HfCl4 adsorbed on a full inhibitor layer of aniline (bound by aniline + OH* → C6H6N* + H2O; 4.2 per nm²) on amorphous HfO2 with 6.7 OH per nm² (1.19 nm² cell) was studied in transition-state theory on r²SCAN+rVV10 (remark: not checked against measurements; one patch of a glass that a learned potential made; with estimated vibrations), where its k_B T² d ln k_des/dT for molecular desorption at 250 °C equals 0.64 eV, its lg(A/s⁻¹) for desorption of the undissociated molecule, T = 250 °C equals 19.0, its log10[k_des,mol (s⁻¹)] at 150 °C equals 11.4 and its log10[k_des,mol (s⁻¹)] at 250 °C equals 12.9. Within transition-state theory on r²SCAN+rVV10, 1-hexyne adsorbed on a-Si3N4 with 4.3 NH2/nm² and 4.3 NH/nm² (simulation cell cross-section 1.16 nm²) (remark: not checked against measurements; one patch of a glass that a learned potential made; the slab has a lower form) is found to have a k_B T² d ln k_des/dT for molecular desorption at 250 °C of 0.69 eV, a lg(A/s⁻¹) for desorption of the undissociated molecule, T = 250 °C of 17.2, a log10[k_des,mol (s⁻¹)] at 150 °C of 8.9, a log10[k_des,mol (s⁻¹)] at 250 °C of 10.5, a log10[k_des,mol (s⁻¹)] at 350 °C of 11.6 and a log10[k_des,mol (s⁻¹)] at 450 °C of 12.3. Tetrakis(ethylmethylamido)hafnium adsorbed on a full inhibitor layer of butanethiol (bound by BuSH → C4H9* + S* + ½ H2; 2.7 per nm²) on bare W(110) slab (simulation cell cross-section 1.48 nm²) was studied in transition-state theory on optB88-vdW//r²SCAN+rVV10 (remark: not checked against measurements; its electronic state is in doubt; with estimated vibrations), where its k_B T² d ln k_des/dT for molecular desorption at 250 °C equals 1.24 eV, its log10[k_des,mol (s⁻¹)] at 150 °C equals 5.6, its log10[k_des,mol (s⁻¹)] at 250 °C equals 8.5 and its log10[k_des,mol (s⁻¹)] at 350 °C equals 10.4. Within transition-state theory on optB88-vdW//r²SCAN+rVV10, dichlorobis(cyclopentadienyl)hafnium adsorbed on a full inhibitor layer of (dimethylamino)trimethylsilane (bound by SiMe3(NMe2) + H* → SiC3H9* + C2H7N; 2.8 per nm²) on a-SiO2 with an OH site density of 4.1 sites/nm² (simulation cell cross-section 1.45 nm²) (remark: not checked against measurements; one patch of a glass that a learned potential made; the slab has a lower form; with estimated vibrations) is found to have a k_B T² d ln k_des/dT for molecular desorption at 250 °C of 0.73 eV, a log10[k_des,mol (s⁻¹)] at 150 °C of 8.9, a log10[k_des,mol (s⁻¹)] at 250 °C of 10.6 and a log10[k_des,mol (s⁻¹)] at 350 °C of 11.7.